LAK + Boltzmann transport with a constant mean free path run on CaIrSn2 (Cmcm), r2SCAN structure, axes a < c < b (remark: the same calculation in r2SCAN missed its lab check) finished: ordinary weak-field Hall coefficient at 295 K (negative if electron-like) (field along a) = 0.718 ×10⁻¹⁰ m³/C, ordinary weak-field Hall coefficient at 295 K (negative if electron-like) (field along b) = 7.75 ×10⁻¹⁰ m³/C, ordinary weak-field Hall coefficient at 295 K (negative if electron-like) (field along c) = 2.35 ×10⁻¹⁰ m³/C, ordinary weak-field Hall coefficient at 295 K (negative if electron-like) (averaged over directions) = 3.60 ×10⁻¹⁰ m³/C
r²SCAN run on C (Fd-3m), ordered alloy with Ga on 1 of 16 C sites, neutral C15Ga cell of symmetry F-43m, in shear on (111) along [11-2], other stresses relaxed finished: strain normal to the plane (at 1.4% shear strain) = 0.0 %, strain normal to the plane (at 3.5% shear strain) = 0.0 %, strain normal to the plane (at 7% shear strain) = 0.0 %, strain normal to the plane (at 10.5% shear strain) = 0.1 %, strain normal to the plane (at 14% shear strain) = 0.3 %, strain normal to the plane (at 17.5% shear strain) = 0.6 %
ωB97M-V//ωB97X-D3(BJ) run on fragmentation of gaseous SiF3Cl⁺ to SiF3⁺ and a neutral Cl atom (remark: not checked against measurements) finished: dissociation energy at 0 K = 1.54 eV
B2GP-PLYP-D3(BJ)//ωB97X-D3(BJ) run on electron-impact ion-pair formation from gas-phase InClBr2 giving InBr2⁺ and Cl⁻ (remark: not checked against measurements) finished: thermochemical threshold energy at 0 K = 7.85 eV
r2SCAN-D4/SMD//B3LYP-D4 run on aqueous reaction HOOCCOOH + Zn(OH)(OSn(OH)3)(H2O)2 → Sn(OH)3(OC(O)(C(O)(OH))) + Zn(OH)2(H2O)2, undissociated molecules at 1 mol/L in pure water, no explicit solvent (remark: checked against only a few measurements) finished: Gibbs energy of reaction at 25 °C = -0.9 kJ/mol
HSE06-D3(BJ)//r2SCAN+rVV10 run on H-passivated Si(100)-2×1 with each dimer atom bonded to one H, reaction Si-H* + Mo(cht)(CO)3 → Si-Mo(CO)3(cht·H)* (Mo(cht)(CO)3 = tricarbonyl(cycloheptatriene)molybdenum), 1.18 nm² cell (remark: not checked against measurements) finished: reaction energy (from the separated reactants to the adsorbed products) = -0.60 eV
optB88-vdW//r2SCAN+rVV10 run on bare Ru(0001) slab, reaction [C2H3O2]* + Ru(dmbd)(CO)3 → [C2H3O2]Ru(dmbd)(CO)2* + CO (Ru(dmbd)(CO)3 = tricarbonyl(2,3-dimethylbutadiene)ruthenium) at a full inhibitor layer of acetic acid (bound by AcOH → C2H3O2* + ½ H2; 7.6 per nm²), less one molecule per cell,, 1.57 nm² cell (remark: not checked against measurements; from a constrained structure, not a true saddle; the true top may be higher) finished: transition-state energy (relative to the separated reactants) = 1.90 eV, activation barrier (from the adsorbed state) = 2.54 eV
r2SCAN+rVV10 run on isolated slab with 6 metal-atom layers built from bulk P42/nmc Hf0.5Zr0.5O2 in the (001) orientation, indexed on a 3.6 × 3.6 × 5.2 Å cell, Hf and Zr in alternate planes, with 2 × (O added as a peroxide) on each face per 26 Å² cell (remark: not checked against measurements) finished: effective coordination number in cation layer 1 (counted from the surface, mean of both faces) = 6.5, effective coordination number in cation layer 2 (counted from the surface, mean of both faces) = 6.2, effective coordination number in cation layer 3 (counted from the surface, mean of both faces) = 6.5
dielectric-dependent r2SCAN hybrid on r2SCAN geometries run on SiC (F-43m), N substituting for C at the C-core Lomer edge dislocation, Burgers vector 1/2⟨110⟩, line along ⟨110⟩, glide plane (001), core structure: 5/7 ring, one defect per 12.3 Å of line (remark: the same calculation in r2SCAN missed its lab check in Si; the crystal between the cell's cores is strongly sheared) finished: binding energy to the dislocation (positive if they attract, charge +1) = 0.98 eV
ωB97M(2)//PBE0-D3(BJ) run on gas-phase reaction CrO2F2 → CrO2F + F finished: bond dissociation enthalpy at 298 K = 463.8 kJ/mol
HISS run on beta-Si3N4 (P63/m), point defect Pd_{Si}, net spin 2 μB at charge -2 and 1 μB at charge -3 (remark: such barriers missed their lab check, and real ones can be far lower) finished: Marcus capture barrier (electron capture at charge -2) = 0.27 eV
DD-PBE0 run on N_O in amorphous In-Ga oxide (In:Ga = 2:1), mean over sites (remark: a learned potential made the glass; not checked against measurements, and a related check on crystals missed) finished: transition level below conduction band (+1/-1) = 0.87 eV, transition level above valence band (+1/-1) = 2.36 eV
r²SCAN run on O-site N dopant in a-Ga2O3, at an O site originally bonded to Ga at 1.82 Å, Ga at 1.84 Å, Ga at 1.89 Å, Fermi level at the conduction band minimum, against ½N2 and ½O2 (remark: a learned potential made the glass; not checked against measurements, and a related check on crystals missed; a single hole may be bound too weakly; one site in one model) finished: formation energy (charge 0) = 4.63 eV
PBEsol + Landauer transport run on Co at the Σ7 (111) twist grain boundary in fcc Cu, substituting for Cu, 0.86 solute atoms per nm² (remark: the same calculation in r2SCAN missed its lab check on pure metals' clean boundaries; the solute hardly binds there; the solute's site lies off the boundary plane; the solute changed the boundary's structure; what a magnetic solute adds depends strongly on the functional; may not be converged) finished: specific resistance of one spin channel alone (spin up) = 0.225 fΩ m², specific resistance of one spin channel alone (spin down) = 0.517 fΩ m²
r2SCAN-D4//ωB97X-D3(BJ) run on the gas-phase dissociative electron attachment e⁻ + GeMeI3 → GeMeI2⁻ + I (remark: not checked against measurements) finished: thermochemical threshold energy at 0 K = -0.43 eV
HSE06 on r2SCAN geometries run on InGaZnO4 quenched into the amorphous state at 270 K ps⁻¹, Ga atom (bonded to 4 O; 3.87 Å from the defect) at an O vacancy holding one H (charge +1; as H on metal; the missing O was bonded to 1 In and 2 Ga; nearest metals Ga at 1.8 Å, Ga at 2.0 Å, In at 2.5 Å, In at 3.2 Å and Zn at 3.2 Å) (remark: such values missed their lab check; a learned potential made the glass; includes a lasting rearrangement of the glass) finished: quadrupole coupling C_Q of ⁷¹Ga = 18.3 MHz
harmonic transition-state theory on r2SCAN+rVV10//rev-vdW-DF2 run on the reaction BC* → B* + C* on Al/Co-terminated CoAl(110) (remark: the same calculation in rev-vdW-DF2 missed its lab check on barriers; the saddle has no imaginary mode on a rigid slab; the slab's lower magnetic state isn't used) finished: log10 of the forward rate constant in s⁻¹ (200 °C) = 4.3, log10 of the forward rate constant in s⁻¹ (300 °C) = 5.8, log10 of the forward rate constant in s⁻¹ (400 °C) = 6.8, log10 of the backward rate constant in s⁻¹ (300 °C, per site at unit coverages) = -0.5
r2SCAN+rVV10//rev-vdW-DF2 run on reaction TaCp(CO)4(g) + 4 SiH3Cl(g) → TaSi2(s) + 2 SiH2Cl2(g) + 5/2 C2H4(g) + 4 CO(g) + 3/2 H2(g) (remark: this method missed its lab check, putting depositions too far uphill) finished: electronic reaction energy = 2.03 eV, reaction free energy with each gas at 1 bar (200 °C) = -1.29 eV, reaction free energy with each gas at 1 bar (300 °C) = -1.98 eV, reaction free energy with each gas at 1 bar (400 °C) = -2.66 eV
r²SCAN run on heavily sulfur-doped ZnO (P63mc, 2.78% of the oxygen replaced, 1.2×10²¹ dopant atoms/cm³), periodic array of neutral dopants, at the undoped r2SCAN lattice, no spin-orbit coupling (remark: not checked against measurements) finished: shift on doping of the lowest level into which the valence band edge splits = -0.225 eV, spectral weight of the lowest level into which the valence band edge splits = 14 %, shift on doping of the second-lowest level into which the valence band edge splits = 0.100 eV, spectral weight of the second-lowest level into which the valence band edge splits = 80 %
transition-state theory on ωB97M-V//PBE0-D3(BJ) run on the gas-phase reaction Sn(OMe)4 + NH3 → Sn(NH2)(OMe)3 + MeOH (remark: not checked against measurements; the saddle lies below the separated products; the reactants first form a complex; the barrier from the reactants' complex may be much higher) finished: log10 of the rate per molecule in s⁻¹ under 100 Pa of the co-reactant (200 °C) = 1.6, log10 of the rate per molecule in s⁻¹ under 100 Pa of the co-reactant (300 °C) = 1.7, log10 of the rate per molecule in s⁻¹ under 100 Pa of the co-reactant (400 °C) = 1.9
HSE06 on r2SCAN geometries run on amorphous InGaZnO_x (In/Ga/Zn molar ratio 10/1/1), O atom (bonded to 3 In and 1 Ga at 1.89 to 2.33 Å), defect-free, quenched sample 3 (remark: such values missed their lab check; a learned potential made the glass) finished: quadrupole coupling C_Q of ¹⁷O = 3.94 MHz
a mean-field microkinetic model on optB88-vdW//rev-vdW-DF2 (worse than guessing on published processes) run on thermal ALD of WSi2 on Si-terminated tetragonal WSi2(112) using WOF4, SiH4 and H2 in sequence, doses: 10 Pa for 2 s then 100 Pa for 10 s then 100 Pa for 10 s, with 5 s purges (remark: this model missed its lab check; some by-products' volatility is assumed; saturation is unsure, as dense layers rebuild the surface; no growth of WSi2, with solid SiO2 favoured; that may be false, as this functional puts deposition too far uphill; a gap in growth may be false, as a full layer can jam in the model) finished: net Si growth per cycle (300 °C) = 0.00 atoms/nm², net W growth per cycle (300 °C) = 0.00 atoms/nm², net Si growth per cycle (400 °C) = 0.00 atoms/nm², net W growth per cycle (400 °C) = 0.00 atoms/nm²
r2SCAN+rVV10 + transition-state theory with a kT/h prefactor run on Si dangling bond back-bonded to three N atoms near the interface of Si3N4 on the polar faces of Al0.25Ga0.75N, 5.1 Å into the amorphous Si3N4 from interface 2, the N face, (000-1), of Al0.25Ga0.75N against Si3N4, total charge 0, reaction: Si-H + H′2 → Si-H′ + HH′ (remark: one path at one site in one model; not checked against measurements) finished: log10 of the zero-point-corrected forward rate per second (at 125 °C) = -15.7, log10 of the zero-point-corrected forward rate per second (at 400 °C) = -3.8
RPBE//rev-vdW-DF2 run on CH3CHC(O)CHCHCCH* dissociation to CH2CHC(O)CHCHCCH* + H* at the (110) surface of molybdenum (remark: not checked against measurements) finished: reaction energy (each species adsorbed separately) = -0.38 eV